First-principles data

| compound | symmetry | case | functional | remark | result |
|---|---|---|---|---|---|
| *CoH(PF₃) → *Co(PF₃) + *H over Co(0001) | - | - | harmonic transition-state theory on r²SCAN+rVV10//rev-vdW-DF2 | the same calculation in rev-vdW-DF2 missed its lab check on barriers; a bond is so stretched that an adsorbate may be little more than its pieces; a ligand is bound by another atom than usual | log10(k_rev/s⁻¹) at 300 °C, per site at unit coverages 11.3 |
| gaseous MoPhCl5 | - | name: pentachloro(phenyl)molybdenum | PBE0-D3(BJ)//ωB97X-D3(BJ) | not checked against measurements | vertical ionisation energy (VIE) 8.99 eV; adiabatic ionization energy (rearranged cation) 6.37 eV; vertical electron affinity 4.00 eV; EA (adiabatic) 4.32 eV; vertical detachment energy of the anion 4.49 eV |
| gaseous ZnHI | - | name: hydridoiodozinc | ωB97M-V//ωB97X-D3(BJ) | - | E(cation, optimized) − E(cation, neutral geometry) -0.13 eV |
| tetragonal MoSi₂ (molybdenum disilicide) | No. 139 | C11b, tension ∥ [111], all other σ_ij = 0 | DFT (PBEsol) | past the first instability in r2SCAN | true stress σ at a tensile strain of 20% 37.4 GPa |
| L12 TaIr3 | Pm-3m | - | PBEsol + Boltzmann transport | the same calculation in r2SCAN missed its lab check | phonon contribution to the electrical resistivity at 295 K 7.86 uOhm cm; phonon contribution to the electrical resistivity at 373 K 10.2 uOhm cm; phonon contribution to the electrical resistivity at 673 K 19.0 uOhm cm |
| amorphous In-Ga-Zn-O (In:Ga:Zn = 1:1:4) | - | Zn atom (bonded to 4 O; 2.63 Å from the defect) at interstitial H (charge -1; as a hydroxyl; nearest metals Zn at 2.5 Å, Zn at 2.5 Å, Zn at 2.5 Å, Zn at 2.6 Å and Zn at 3.1 Å) | DFT (r2SCAN) | not checked against measurements; a learned potential made the glass; metals trap two of the electrons, and in HSE06 such forms are almost never as stable as charge +1; without the cell's charged background, about 0.2 eV higher per unit of positive charge; with the core hole its sign may differ | initial-state ΔBE(Zn 1s) vs. the Zn mean in the defect-free film -0.14 eV; change in the atom's initial-state Zn 1s binding energy on introducing the defect -0.05 eV |
| amorphous Al2O3 between Mo(110) electrodes with 6.2 more O per nm² | - | O atom (bonded to 1 Al at 1.87 Å and 3 Mo at 2.06 to 2.29 Å; 2.9 Å from the defect's centre; 1.4 Å outside the electrode's outer plane) at interstitial H (1.1 Å outside the electrode's outer plane) in a stack | LAK ΔSCF on r²SCAN geometries | atoms' shifts narrowly missed their lab check; one small model of the interface; the stack has a lower, rebuilt form | XPS binding-energy shift of O 1s from the same atom's defect-free value -0.06 eV |
| gas-phase reaction HfCl(OH)₂⁻ → HfCl(OH) + OH⁻ | - | - | ωB97M-V//ωB97X-D3(BJ) | not checked against measurements; the spin-orbit correction may lower a closed shell slightly too much | dissociation energy (T = 0 K) 4.48 eV |
| wurtzite AlN | P63mc | interstitial Al, charge 0, spin 1/2, about Cs symmetry, nucleus: Al with 3 N at 1.85 to 2.00 Å and 6 Al at 2.30 to 2.57 Å, part of the defect, 2.3 Å from the atom with the most spin | hybrid DFT (HSE06) | the isotropic part lacks core polarization | isotropic hyperfine parameter a for ²⁷Al -33.0 MHz; axial part b of the aluminum-27 hyperfine interaction (A∥ = A_iso + 2b) 21.7 MHz |
| a-SiO₂ (4.1 F/nm²) | - | etch step (*O)SiF3 + ClF3(g) → *OClF2 + SiF4(g) (ClF3 breaking the last Si-O back bond; once the site has reacted with 1 HF), initial d(Si-F) = 1.56, 1.57, 1.57 Å and d(Si-O) = 1.61 Å at the reacting Si, 1.61 Å bond broken, cell area 1.45 nm² | r²SCAN+rVV10 | one patch of a glass that a learned potential made; one site of one small amorphous model; the surface is metastable, as it has a lower form | zero-point vibrational energy (ZPVE) correction to the barrier height from the adsorbed state 0.01 eV; ZPE correction to E_TS (referenced to the separated reactants) 0.03 eV; ΔZPE for reactant adsorption 0.02 eV |
| gas-phase reaction [Zn(NMe2)2]2 → 2 Zn(NMe2)2 | - | - | a collision-limit estimate on ωB97M(2)//PBE0-D3(BJ) | not checked against measurements | upper-limit estimate of log10(k_∞ / s⁻¹) at T = 200 °C 1.7; upper-limit estimate of log10(k_∞ / s⁻¹) at T = 300 °C 4.7; upper-limit estimate of log10(k_∞ / s⁻¹) at T = 400 °C 6.8 |
| Ir(111) slab with a p(2×2) array of O adatoms in threefold fcc positions (¼ monolayer) | - | surface Ir atom (bonded to O and 9 Ir; 1.2 Å below the surface's top heavy atom; one of 12 alike) | r²SCAN on r²SCAN+rVV10 geometries | - | ground-state partial charge on Ir from Bader analysis 0.22 e; final-state Bader charge of Ir, including the core-hole charge 0.05 e |
| interstitially incorporated Mo in amorphous Ta₅₀N₃₂O₁₈ | - | largest interstitial voids as initial sites, relaxed, arithmetic mean over sites | RPBE on r²SCAN geometries | the same calculation in r2SCAN missed its lab check; a learned potential made the glass; some hops end in hardly any well; a lower path may be missing; the glass settled further at some sites; single hops understate the barrier to diffusion | minimum single-hop barrier 1.53 eV; E_sol at the TS of the minimum-barrier hop (vs. bulk Mo) 2.88 eV |
| amorphous InGaZnO₄ quenched at 3 K/ps | - | O atom (bonded to 1 In and 2 Ga; 3.20 Å from the defect) at an O vacancy (charge +2; the missing O was bonded to 3 In; nearest metals In at 1.9 Å, In at 2.3 Å, In at 2.3 Å, Ga at 3.0 Å and Ga at 3.5 Å) | LAK on r²SCAN geometries | such values missed their lab check; a learned potential made the glass | ¹⁷O quadrupole coupling constant (C_Q) 4.72 MHz |
| Cl-loss channel forming Zn(OH)⁻ in DEA to gaseous ZnCl(OH) | - | - | CCSD(T)//ωB97X-D3(BJ) | not checked against measurements | thermochemical threshold at 0 K 2.99 eV |
| 3C-silicon carbide | No. 216 | Clᵢ migration, path: the lowest for long-range travel, charge +1 | DFT (r2SCAN) | a rival form or path lies close; not checked against measurements | pressure derivative of the migration barrier, dE_m/dP 1.1 Å³; dE_m/dε for in-plane biaxial strain, (001) plane (ε > 0 in tension, min. over orientations) -59 meV/%; dE_m/dε for in-plane biaxial strain, (001) plane (ε > 0 in tension, max. over orientations) 54 meV/%; lower limit over orientations of the slope of hopping barrier versus tensile strain, uniaxial loading along [110] -79 meV/%; maximum strain derivative of the migration barrier over orientations, uniaxial stress along [110] (tensile strain positive) 136 meV/% |
| amorphous In-Ga-Zn-O (In:Ga:Zn = 2:3:1) | - | O atom (bonded to 1 In, 1 Ga and 1 Zn; 3.82 Å from the defect) at an O vacancy (charge +2; the missing O was bonded to 2 Ga and 1 Zn; nearest metals Zn at 1.6 Å, Ga at 2.4 Å, Ga at 2.7 Å, Zn at 3.5 Å and Ga at 3.5 Å) | DFT (r2SCAN) | not checked against measurements; a learned potential made the glass; without the cell's charged background, about 0.2 eV higher per unit of positive charge; with the core hole its sign may differ | initial-state ΔBE(O 1s) vs. the O mean in the defect-free film -0.47 eV; change in the atom's initial-state O 1s binding energy on introducing the defect -0.08 eV |
| amorphous In-Ga-Zn-O (In:Ga:Zn = 2:1:3) | - | O atom (bonded to 2 In, 1 Ga and 1 Zn; 3.07 Å from the defect) at an O vacancy holding two H (charge 0; as two H on metals; the missing O was bonded to 1 In, 1 Ga and 2 Zn; nearest metals Ga at 1.9 Å, Zn at 2.1 Å, Zn at 2.1 Å, In at 2.4 Å and Zn at 3.3 Å) | HSE06 on r²SCAN geometries | such values missed their lab check; a learned potential made the glass | ¹⁷O quadrupole coupling constant (C_Q) -1.63 MHz |
| Ni(CH2CHCH)Cp adsorbed on Al/Ni-terminated NiAl(110) | - | - | rev-vdW-DF2 | this method missed its lab check | formation energy, ΔE_form, using solid Ni, CH₄ gas and H₂ gas as references 8.60 eV |
| bare Mo(110) surface | - | reaction MoCl5 → MoCl4* + Cl* at a full inhibitor layer of pivalic acid (bound by tBuCOOH → C5H9O* + O* + ½ H2; 2.6 per nm²), less one molecule per cell,, 1.54 nm² slab cell, gas phase at 10 Pa | transition-state theory on r²SCAN+rVV10 | not checked against measurements; an upper limit; with estimated vibrations | log10(net TOF / s⁻¹) at 250 °C, without competing reactions 4.1; log10(net TOF / s⁻¹) at 400 °C, without competing reactions 4.1; log10(net TOF / s⁻¹) at 550 °C, without competing reactions 4.0 |
| pristine Ru(0001) | - | reacted GeH4 (split into GeH (on Ru) and 3 × H (on Ru)), adsorbed at a surface density of 0.99 × 10¹⁴ per cm² | r²SCAN on r²SCAN+rVV10 geometries | other products may be lower | work function with the adsorbate present 4.84 eV |
| the gas-phase dissociative ionization e⁻ + triaz → (CH3)2CHNNN⁺ + iPr + 2 e⁻ | - | parent molecule: the neutral radical of the 1,3-diisopropyltriazenido ligand | ωB97M-V//ωB97X-D3(BJ) | not checked against measurements | thermochemical threshold at 0 K 9.99 eV |
| breakdown of Rh(C₂H₅)Cl₂ already adsorbed on rhodium (111) into RhCl₂* and C₂H₅* | - | - | r²SCAN+rVV10//rev-vdW-DF2 | this method puts whole depositions too far uphill; the slab's lower magnetic state isn't used | reaction energy E_rxn, non-interacting separate adsorbates -0.04 eV |
| clean GaAs(001)-β2(2×4) | - | reaction PH2C(CH3)3(g) → PHC(CH3)3* + H* (dissociative adsorption; PHC(CH3)3 goes to the Ga atom and H to the As atom) at a threefold atom at the trench's edge and the dimer atom that it bears (bare Ga and bare As), 2.55 nm² cell | transition-state theory on rev-vdW-DF2//r²SCAN+rVV10 | r2SCAN+rVV10 missed its lab check on barriers | log10(k/s⁻¹) from the adsorbed state at 400 °C 4.1; log10(k/s⁻¹) from the adsorbed state at 550 °C 5.8; log10(k/s⁻¹) from the adsorbed state at 700 °C 6.9 |
| cubic Ta (tantalum) | No. 229 | suspended (110)-oriented film, 3.98 nm in thickness,, 17-layer slab at 300 K, current in the [001] direction | RPBE on rescaled r²SCAN geometries | not checked against measurements | G_ball/W (ΔE_F = -0.2 eV) 92.4 G₀/nm; G_ball/W (ΔE_F = -0.1 eV) 90.1 G₀/nm; G_ball/W (ΔE_F = +0.1 eV) 80.5 G₀/nm; G_ball/W (ΔE_F = +0.2 eV) 74.9 G₀/nm |
| Sn at the coincidence interface of Cu(111) with Ta-terminated rock-salt TaN(111) | - | one solute atom per 0.72 nm², matched at 13:9 surface cells, rotated by 13.9°, TaN strained by -2.3% and -2.3% | DFT (PBEsol) | the same calculation in r2SCAN missed its lab check; an idealized interface, with no sites tried inside the TaN; the partner has distorted; the conductor would break within itself first | Rice-Wang strengthening energy per solute atom (positive = strengthening, negative = embrittling), solute remaining on the TaN surface -1.25 eV |
| Σ25 (430)[001] symmetric tilt grain boundary in fluorite NiSi2 | - | - | LAK + Landauer transport | the same calculation in r2SCAN missed its lab check on pure metals' clean boundaries; the boundary changed form in its last relaxation | areal resistance 3.08 fΩ m²; mean probability of electron backscattering at the interface 61.7 %; ballistic Landauer conductance per unit area 0.2000 ×10¹⁵ S/m² |
| Re | P63/mmc | Ca on Re's site at the I2 stacking fault on (0001) | DFT (r2SCAN) | - | Bader charge of Ca at the site nearest the fault plane 1.17 e; d_min(Ca–X) at the site nearest the fault plane, X = any neighboring atom 2.862 Å; net atomic charge of Ca from Bader analysis, far from the fault 1.14 e; shortest bond length of Ca in the bulk-like region away from the fault 2.849 Å; V_rel (far from the fault) 8.1 Å³ |
| Hf–O bond cleavage in Hf(OH)₃-OHf(OH)₃ (a cluster model of HfO₂) by OH⁻ in aqueous solution | - | no further explicit waters, etchant at 1 mol/L, hydrolysis | ωB97M-V/SMD//B3LYP-D4 | this method missed its lab check; the change with temperature is unreliable; the metal has fewer neighbors than in many solids, so may react far more easily than its film; the metal may hold too few waters; with so few waters the separated reactants lie too high, so the etchant seems too reactive; ωB97M-V's barriers on metals are below measured ones; forms with a further bridge, which can be much lower, were left out | Δ‡G at 80 °C (greatest increase from the reactants or any preceding local minimum) 101.8 kJ mol⁻¹; log10 of the pseudo-first-order Eyring rate constant per bond in s⁻¹ at 80 °C and 1 mol/L etchant -2.2 |
| isolated neutral Nb–Ba diatomic system | - | most stable electronic state found, E = 0 for the dissociated atoms | scalar-relativistic Hartree-Fock | not checked against measurements | interaction energy ΔE_int at 1.4 Å 60.75 eV; interaction energy ΔE_int at 1.5 Å 41.47 eV; interaction energy ΔE_int at 1.6 Å 28.44 eV; interaction energy ΔE_int at 1.8 Å 13.37 eV; interaction energy ΔE_int at 2 Å 6.323 eV; interaction energy ΔE_int at 2.2 Å 2.945 eV |
| P42/nmc-phase Hf₀.₅Zr₀.₅O₂ whose cation sites are 6.25% Y and whose O sites are 1.56% vacant, the vacancies compensating the dopant | - | zero pressure, one Hf₁₅Zr₁₅Y₂O₆₃ SQS | DFT (PBEsol) | not checked against measurements | calculated band gap (counting any defect levels) 4.1 eV |
| breaking of the silicon–silicon bond in SiH₂(SiH₃)-SiH₃ (a molecular model of silicon) by the F⁻ anion with the NH₄⁺ cation in water | - | extra explicit H2O: 3, etchant: 1 mol/L, preassociated, mechanism: associative | ωB97M-V/SMD//B3LYP-D4 | this method missed its lab check; no saddle was found, so a constrained structure stands in for it; in ωB97M-V/SMD it lies below a neighboring minimum, so is no barrier from that side | G(TS2) − G(separated reactants) for the Si–Si bond-breaking step at 25 °C 94.5 kJ mol⁻¹ |